Computed values

PBEsol on r2SCAN geometries predicts that an interstitial manganese atom (Mn_i) in RhSi in Pnma has a local magnetic moment on Mn of 1.37 Bohr magnetons.
optB86b-vdW on r2SCAN geometries predicts that Mn at the C position in Ti3SiC2 in No. 194 has a local magnetic moment on Mn of 0 Bohr magnetons.